First-principles data

PBEsol ΔSCF on r2SCAN+rVV10 geometries run on Ru(0001), with a quarter layer of O in hcp hollows (2×2), surface Ru atom (bonded to O and 9 Ru, and to Zn of the adsorbate; 1.1 Å below the adsorbate-free surface's top heavy atom; one of 3 alike) beside reacted ZnMe2 (split into CH3Zn (on Ru) and CH3 (on Ru)), coverage 0.99 per nm² (remark: its lab check passed, but had no case like this; other products may be lower) finished: Ru 3d5/2 BE (vs. E_F, one-point calibration to experiment) = 280.00 eV, Ru 3d5/2 core-level shift with respect to the substrate line = 0.00 eV
r2SCAN ΔSCF on r2SCAN+rVV10 geometries run on clean RuAl(110), surface Ru atom (bonded to 6 Al and 4 Ru, and to 2 C of the adsorbate; 0.2 Å above the adsorbate-free surface's top heavy atom) beside intact adsorbed CoCp2, surface coverage 1.00 nm⁻² (remark: its lab check passed, but had no case like this; partly dissociated, with a bond stretched by over 18%; may be in another magnetic state; its calibration, in a metal, may not carry over; at best metastable, as a reacted form is lower) finished: Ru 3d5/2 BE (vs. E_F, one-point calibration to experiment) = 279.01 eV